- NbSe2Br2 (C2/m): r2SCAN+D3(BJ)-ATM calculated energy band gap 1.12 eV
- Hf2ZnAl3 (R-3m): DFT-HSE06 calculated energy band gap 0.00 eV
- Rh4Co (R-3m), (11-20) face, film thickness 5.3 Å: DFT-PBEsol calculated energy band gap 0.00 eV
- ordered MoSe0.75Te1.25 (Cm): rev-vdW-DF2 calculated energy band gap 0.48 eV
- Ti4IrCo (P4/mmm), (101) face, film thickness 11.5 Å: r2SCAN+rVV10 calculated energy band gap 0.00 eV
- orthorhombic CsAgCl2: DFT-r2SCAN calculated energy band gap 2.82 eV; vs lab value: optical gap 4.38 eV (powder, indirect, microcrystals grown with NaCl additive (Na/Ag = 0.5), Tauc plot)
- ordered In0.2Al0.8Sb (I-4m2), (100) face, film thickness 8.8 Å: WC calculated energy band gap 0.73 eV
- Po2Bi2Se (C2/m): HSE06+D3(BJ) calculated energy band gap 0.25 eV
- MgBi2O4 (C2/m), (010) surface, 5.0 Å film: PBEsol+D3(BJ) calculated energy band gap 1.52 eV
- Pb2GeBr6 (P-31m): SG4 calculated energy band gap 2.12 eV
- Ca3CrN3 (Cmcm), (001) face, film thickness 7.5 Å: DFT (LDA) calculated energy band gap 0.00 eV
- GeSi5 (P21/m), (010) face, 7.7 Å layer with hydrogen surface passivation: DFT (LDA) calculated energy band gap 1.12 eV